First-principles data

trigonal SrPtPoO6 in P312, trigonal by r²SCAN → atomic volume 15 Å^3/atom
monoclinic K3TiBr7 in Cm, monoclinic by r²SCAN+rVV10 → ΔH_f -1.6 eV/atom
dittmarite-type NH4CoPO4·H2O by HSE06 → calculated band gap 4.6 eV
monoclinic LiCu(SO4)(OH) in P21/m, monoclinic by r²SCAN+U → ΔH_f -1.5 eV/atom